DFT results

formula  space group  system  theory  remark  result
WS<sub>2</sub>  -  neutral S-on-W antisite (S<sub>W</sub>) in a sheet, 36-atom cell  HSEsol  doubtful  calculated widest gap near the Fermi level 0.869 eV
Al<sub>5</sub>GaN<sub>6</sub>  P31m  (10-10) face, 14.1 Å film  PBEsol  -  surface energy 2.41 J/m2
ordered Rb<sub>0.5</sub>K<sub>1.5</sub>HgO<sub>2</sub>  Amm2  -  MACE-MPA-0 (machine-learned potential)  -  shear modulus (Hill average) 15.00 GPa; Young's modulus (Hill average) 38.65 GPa; highest zone-centre vibration of the computed cell 620.3 cm⁻¹; energy of mixing from K2HgO2 and Rb2HgO2 in the I4/mmm structure 5.558 meV/atom; Poisson's ratio (Hill average) 0.288; longitudinal speed of sound in a polycrystal 3.272 km/s
SnZnSe<sub>2</sub>  R3m  atomically thin sheet, 1 layer  PBE+D3(BJ)  doubtful  electron effective mass 0.44 m_e
Co<sub>3</sub>ZnSi<sub>5</sub>  P3m1  -  PBE  -  density of states within about 0.4 eV of the Fermi level 0.490 states/eV per atom
Sr<sub>3</sub>P<sub>4</sub>  Cc  Si atom occupying a P lattice site (Si<sub>P</sub>) (8-fold site), 1 in 16  r2SCAN  -  net spin moment of the cell 0.998 μB; largest spin moment on one atom 0.121 μB
HfPt3S3Se5  -  sheet  PBEsol  -  lattice constant a 3.642 Å; lattice constant b 12.26 Å; mean distance to the nearest neighbour 2.448 Å; height between the outermost atoms 3.088 Å; mean distance from Se to its 3 nearest neighbours 2.535 Å
Sn3GeO8  Immm  neutral O vacancy (site 1 of 3), 24-atom cell  LDA  -  mean outward shift of the defect site's first shell of neighbours -0.093 Å; largest shift of a host atom 0.231 Å
orthorhombic Mn2SeSO8  Amm2, #38  -  LDA+U  -  hole mass (harmonic mean over directions) 1.091 m_e; largest spin moment on one atom 4.526 μB
Ti2SnGeO8  Immm  -  PBEsol  -  density 5.417 g/cm³; mean distance to the nearest neighbour 1.928 Å; lattice constant a 5.975 Å; lattice constant b 6.506 Å; lattice constant c 6.546 Å; mean distance from Sn to its 6 nearest neighbours 2.047 Å
Y<sub>2</sub>In  P6<sub>3</sub>/mmc  (10-10) face, 9.2 Å film  PBEsol  -  density of states within about 0.2 eV of the Fermi level 0.964 states/eV per atom
In<sub>2</sub>Ga<sub>4</sub>ScAlO<sub>12</sub>  P1  -  r2SCAN  doubtful: it includes the strain energy of another functional's geometry  energy of mixing from InGa2AlO6 and InGa2ScO6 in the Cm structure 6.561 meV/atom